Simulation summary

- ordered Rb0.25K0.5Li0.25Pb (No. 63): DFT (r2SCAN) mean Bader charge (Rb) 0.74 e, mean Bader charge (K) 0.74 e, mean Bader charge (Li) 0.86 e, mean Bader charge (Pb) -0.77 e
- CrFeNi2 (No. 123): DFT (r2SCAN) mean Bader charge (Cr) 0.73 e, mean Bader charge (Fe) 0.18 e, mean Bader charge (Ni) -0.46 e
- LaNi4Al (No. 65): DFT (r2SCAN) mean Bader charge (La) 1.40 e, mean Bader charge (Ni) -0.75 e, mean Bader charge (Al) 1.59 e
- cubic CsPbBr3: r²SCAN+rVV10 mean Bader charge (Cs) 0.89 e, mean Bader charge (Pb) 1.18 e, mean Bader charge (Br) -0.69 e